Simulation summary

[DFT-r2SCAN] InSbSe2 (R-3m), As incorporated on the Se sublattice (As_Se), 1 in 14: theoretical gap between filled and empty levels = 0.000 eV
[DFT-PBEsol] Tl2CrFeF6 (I4/mmm), neutral Li interstitial, 30-atom cell: theoretical gap between filled and empty levels = 0.000 eV
[vdW-DF-C09] Cd2Hg5Te7 (I-4m2), In substituting for Hg (site 1 of 3), 1 in 10: theoretical gap between filled and empty levels = 0.000 eV
[DFT (LDA)] Ga5SnP2As2Sb2 (P1), close pair: theoretical gap between filled and empty levels = 0.000 eV
[DFT-PBEsol] CuIn3P2Te2 (P-4m2): theoretical gap between filled and empty levels = 0.000 eV
[DFT-PBEsol] ScAu3O6 (P-1), P incorporated on the O sublattice (P_O) (site 2 of 3), 8.33% P: theoretical gap between filled and empty levels = 0.000 eV
[HISS] AgCu2PS4 (Pmn21), Pt incorporated on the Cu sublattice (Pt_Cu), 1 in 8: theoretical gap between filled and empty levels = 1.761 eV, net spin moment of the cell = 1 μB, largest spin moment on one atom = 0.502 μB
[DFT-PBEsol] KCuTe (P63/mmc), neutral Cu monovacancy (V_Cu), 24-atom cell: theoretical gap between filled and empty levels = 0.000 eV
[DFT-HSE06] kesterite CZTSe (I-4): theoretical gap between filled and empty levels = 0.824 eV
[r²SCAN-L] ordered In0.5Ga0.5As (Pmm2), P incorporated on the As sublattice (P_As) (next to 3 Ga and 1 In), 1 in 12: theoretical gap between filled and empty levels = 0.178 eV
[r²SCAN+rVV10] Zn3Mo2O9 (P21/m), H incorporated on the O sublattice (H_O) (site 7 of 7), 1 in 18: theoretical gap between filled and empty levels = 1.263 eV
[optPBE-vdW] ZnGa2SnO6 (P-3m1): theoretical gap between filled and empty levels = 0.000 eV
[DSH] Rh2O3(II)-type alumina, Te incorporated on the Al sublattice (Te_Al), 12.5% Te: theoretical gap between filled and empty levels = 2.546 eV, net spin moment of the cell = 1 μB, largest spin moment on one atom = 0.669 μB
[DFT-PBEsol] CdHg4Se2Te3 (F222): theoretical gap between filled and empty levels = 0.000 eV
[GAM] KBaVF6 (P3m1), neutral Cu interstitial (Cu_i), 27-atom cell: theoretical gap between filled and empty levels = 0.025 eV
[DFT (LDA)] ordered GaTe0.5Se0.5 (P3m1): theoretical gap between filled and empty levels = 0.154 eV
[DFT-r2SCAN] BaCuBi (P63/mmc): theoretical gap between filled and empty levels = 0.000 eV
[EV93] Ca2NiN2 (I4/mmm), O incorporated on the N sublattice (O_N), 1 in 12: theoretical gap between filled and empty levels = 0.094 eV
[DFT-PBEsol] Ga2AlB5N8 (Pm), neutral N vacancy (site 5 of 8), 32-atom cell: theoretical gap between filled and empty levels = 0.000 eV
[DFT-PBEsol] SnGe5S3Te3 (P1), Ga substituting for Ge (site 3 of 5), 1 in 10: theoretical gap between filled and empty levels = 0.000 eV
[DFT-HSE06] TiIrP (P31m), C incorporated on the P sublattice (C_P) (9-fold site), 1 in 9: theoretical gap between filled and empty levels = 0.000 eV
[BEEF-vdW] ordered Cd0.75Hg0.25Se0.25Te0.75 (P3m1), P incorporated on the Te sublattice (P_Te) (next to 4 Cd), 1 in 12: theoretical gap between filled and empty levels = 0.000 eV
[DFT-HSE06] WGa4 (Im-3m): theoretical gap between filled and empty levels = 0.000 eV
[DFT (LDA)] Hf2SnSSe5 (P3m1), Zr incorporated on the Sn sublattice (Zr_Sn), 1 in 4: theoretical gap between filled and empty levels = 0.034 eV
[DFT-PBEsol] nickel sulfate (Cmcm), neutral Ni on the S site (Ni_S), 36-atom cell (remark: not the ground state): theoretical gap between filled and empty levels = 0.047 eV
[DFT-r2SCAN] In7P6Sb (Cm), Cd incorporated on the In sublattice (Cd_In) (site 5 of 7), 1 in 21: theoretical gap between filled and empty levels = 0.000 eV
[DFT-r2SCAN] Pd3AgS4 (P42/m), B substituting for S, 1 in 16: theoretical gap between filled and empty levels = 0.000 eV
[DFT-HSE06] chalcostibite copper antimony disulfide (Pnma), vanadium incorporated on the Sb sublattice, 1 in 8: theoretical gap between filled and empty levels = 1.139 eV, net spin moment of the cell = 2 μB, largest spin moment on one atom = 1.980 μB
[r²SCAN+D3(BJ)] Si4CGe3 (Pmm2), Sn incorporated on the C sublattice (Sn_C), 1 in 4: theoretical gap between filled and empty levels = 0.149 eV
[r²SCAN+rVV10] HfPtSi (Pnma), Ir incorporated on the Pt sublattice (Ir_Pt), 1 in 8: theoretical gap between filled and empty levels = 0.000 eV
[vdW-DF-C09] LiHg11Se6Te6 (P1), far pair: theoretical gap between filled and empty levels = 0.000 eV
[BLYP] ScNi2B (P3212): theoretical gap between filled and empty levels = 0.000 eV